Within rev-vdW-DF2, the band of the wag of NH2 bonded to Hf and Si (mixed with the rock of NH2 bonded to Si; twist of NH2 bonded to Hf and Si; the higher in wavenumber of 2 such; one mode per cell) at the reacting site after the step N-HfCl(NH2)2* + NH3 → N-Hf(NH2)3* + HCl (earlier: HfCl4 binds at N-H and loses Cl as HCl, then NH3 replaces the grafted group's Cl with NH2, releasing HCl (twice)) on β-Si3N4(0001) with 6.0 NH2 and 6.0 NH per nm² (1.5 nm² cell) (remark: not checked against measurements; the product may have lower forms) is found to have an infrared intensity (per cell, field normal to the surface) of 18 km/mol.
The band of the C-C stretch of CH bonded to two C (mixed with the bend of CH bonded to two C; the 3rd highest in wavenumber of 4 such; one mode per cell) at the reacting site after the step O-H* + SiPh(OMe)3 → O-SiPh(OMe)2* + MeOH on α-cristobalite SiO<sub>2</sub>(101) with a single-silanol density of 4.9 nm⁻² (1.6 nm² cell) was studied in r²SCAN+rVV10 (remark: not checked against measurements; the product may have lower forms), where its infrared intensity (per cell, field normal to the surface) equals 0.8 km/mol.
The band of the umbrella of CH3 bonded to Al (one mode per cell) at the reacting site before the step O-AlMe(OiPr)* + H2O → O-Al(OH)(OiPr)* + CH4 (earlier: AlMe2(OiPr) monomer binds at O-H and loses Me as CH4) on amorphous InGaZnO<sub>4</sub> with 6.9 OH/nm² (1.2 nm² cell) was studied in rev-vdW-DF2 (remark: not checked against measurements; one small patch, and a learned potential made the glass), where its infrared intensity (per cell, field normal to the surface) equals 12 km/mol.
Within PBEsol, the band of the S-H stretch of SH bonded to Ge (mixed with the S-H stretch of weakly hydrogen-bonded SH bonded to Ge; 2 modes per cell) at the reacting site before the step S-H* + Hf(NMe2)4 → S-Hf(NMe2)3* + HNMe2 on Ge(100)-(2×1), with one SH and one H on each dimer, and every SH on the same side of the row (1.3 nm² cell) (remark: not checked against measurements; rough, from few k-points) is found to have an infrared intensity (per cell, summed over both in-plane directions) of 7.0 km/mol.
The band of the rock of NH2 bonded to Al and Mo (one mode per cell) at the reacting site after the step N-H* + MoO2Cl2 → N-MoO2Cl* + HCl on (10-10) face of AlN whose topmost Al atoms each carry one NH<sub>2</sub> and whose topmost N atoms each carry one H (0.9 nm² cell) was studied in PBEsol (remark: not checked against measurements; the product may have lower forms; less sure, as it couples to atoms that were held; rough, from few k-points), where its infrared intensity (per cell, summed over both in-plane directions) equals 210 km/mol.
Within PBEsol, the band of the antisymmetric Ti-Cl stretch of Cl bonded to Ru and Ti (one mode per cell) at the reacting site before the step TiCl3* → TiCl2* + Cl* (earlier: TiCl4 dissociates at its bond to Cl) on adsorbate-free Ru(0001) (1.0 nm² cell) (remark: not checked against measurements) is found to have an infrared intensity (per cell, field normal to the surface) of 0.6 km/mol.
Within PBEsol, the band of the bend of SiH bonded to three Si (2 modes per cell) at the reacting site after the step Ge2H6(g) → Ge2H5* + H* (at neighbouring atoms of two dimers in one row (bare Si and bare Si)) on (2×1) reconstruction of clean Si(001) (2.4 nm² cell) (remark: not checked against measurements; the product may have lower forms) is found to have an infrared intensity (per cell, field normal to the surface) of 0.3 km/mol.
The band of the antisymmetric Si-C stretch of CH3 bonded to Si (mixed with the rock of CH3 bonded to Si; 2 modes per cell) at the reacting site after the step O-H* + SiMe3(NMe2) → O-SiMe3* + HNMe2 on hydroxylated (001) face of monoclinic-phase HfO<sub>2</sub> with bridge-bonded OH at an areal density of 7.6 nm⁻² (1.1 nm² cell) was studied in rev-vdW-DF2 (remark: not checked against measurements; the product may have lower forms), where its infrared intensity (per cell, field normal to the surface) equals 0.4 km/mol.
Within PBEsol, the band of the bend of CH bonded to two C, Mo and Pt (mixed with the rock of CH3 bonded to C; bend of CH bonded to two C and three Mo; one mode per cell) at the reacting site after the step Pt(MeCp)Me3 → Pt(MeCp)Me2* + Me* on bare Mo(110) (1.1 nm² cell) (remark: not checked against measurements; other bonds also changed, which the equation doesn't show; the product may have lower forms) is found to have an infrared intensity (per cell, field normal to the surface) of 2.5 km/mol.
The band of the bend of OH bonded to two Al (mixed with the bend of OH bonded to two Al and Ru; the lower in wavenumber of 2 such; one mode per cell) at the reacting site after the step O-H* + RuCp2 → O-Ru(C5H5)* + CpH on α-Al<sub>2</sub>O<sub>3</sub>(0001) (hydroxylated, bridging OH: 15.3 nm⁻²) (1.4 nm² cell) was studied in r²SCAN+rVV10 (remark: not checked against measurements; the product may have lower forms; less sure, as it couples to atoms that were held), where its infrared intensity (per cell, field normal to the surface) equals 2.1 km/mol.